With r2SCAN, we obtain for oxygen vacancy with incorporated nitrogen near the interface between amorphous SiO2 and the amorphous InGaZnO4 beneath it (2.2 Å deep in a-InGaZnO4, measured from interface 1) (remark: one site in one model; a metastable level in HSE06; the glass itself may hold the carrier; a nearby site is lower; a lower state of another sort isn't counted; includes a wider rearrangement of the stack; the same calculation in HSE06 missed its lab check) a thermodynamic transition level ε(+3/+2) relative to the valence band maximum of amorphous InGaZnO4 of 0.38 eV.